PtCu4Zn2 (Immm); DFT (PBEsol); formation energy: -0.19 eV/atom
KCdSb (P2_13); r2SCAN meta-GGA; formation energy: -0.45 eV/atom
RbPd2Se3 (P-3m1); optB86b-vdW; formation energy: -0.59 eV/atom
MnBe3 (P4/mmm); r2SCAN meta-GGA; formation energy: -0.11 eV/atom
CsLiBaH4 (I4mm); r2SCAN meta-GGA; formation energy: -0.47 eV/atom
K2TlSb2 (Pnma); r2SCAN+rVV10; formation energy: -0.41 eV/atom
NdCdOBr3 (P-3m1); r2SCAN+rVV10; formation energy: -2.09 eV/atom
La3GaO (Pm-3m); r2SCAN meta-GGA; formation energy: -1.52 eV/atom
TaOs (Pm-3m); r2SCAN meta-GGA; formation energy: -0.26 eV/atom
K2CuAuI4 (Fmm2); r2SCAN+rVV10; formation energy: -0.85 eV/atom
ScMnB2 (Pnma); r2SCAN meta-GGA; formation energy: -0.61 eV/atom
Na3BO3 (Cmc2_1); DFT (PBEsol); formation energy: -1.99 eV/atom
BaPb2AuO6 (Cmmm); DFT (PBEsol); formation energy: -1.18 eV/atom
LT-TiPtGe; r2SCAN meta-GGA; formation energy: -0.97 eV/atom
RbOs2O8I (P6_3/mmc); r2SCAN+rVV10; formation energy: -1.06 eV/atom
Li6SnSi2O9 (Cmc21); r2SCAN meta-GGA; formation energy: -2.45 eV/atom
SrAg2Si2 (I4/mmm); r2SCAN meta-GGA; formation energy: -0.31 eV/atom
Y3SbTe3 (Pm-3m); r2SCAN+rVV10; formation energy: -1.52 eV/atom
CsBe2(BO3)F2 (R32); r2SCAN+rVV10; formation energy: -3.08 eV/atom
KAg6BiO8 (Pm-3); r2SCAN meta-GGA; formation energy: -0.50 eV/atom
Lu3H4Br2 (P-3m1); r2SCAN+rVV10; formation energy: -1.17 eV/atom
InIO4 (Cmcm); r2SCAN+rVV10; formation energy: -1.01 eV/atom
SrCaIBr3 (Pc); r2SCAN+rVV10; formation energy: -2.22 eV/atom
NaZn2Cl5 (P2_1); r2SCAN+rVV10; formation energy: -1.56 eV/atom
Zr5PdBi3 (P63/mcm); r2SCAN meta-GGA; formation energy: -0.55 eV/atom
KBH4 (R3m); r2SCAN meta-GGA; formation energy: -0.43 eV/atom [measured: KBH4 (Fm-3m): formation enthalpy -227.4 kJ/mol, or -0.3928 eV/atom (298 K)]
Nb6C3P2Cl2 (P-3m1); r2SCAN+rVV10; formation energy: -1.03 eV/atom
Ba2Pt (R-3m); r2SCAN+rVV10; formation energy: -0.67 eV/atom
Sn3O4 (C2/m); r2SCAN+rVV10; formation energy: -1.59 eV/atom
CdSn5Te6 (R3m); r2SCAN+rVV10; formation energy: -0.30 eV/atom
LiGaGe2N4 (I-4); r2SCAN+rVV10; formation energy: -0.56 eV/atom
CdSe (Fm-3m); r2SCAN+rVV10; formation energy: -0.67 eV/atom [measured: CdSe (P63mc): formation enthalpy -136.4 kJ/mol]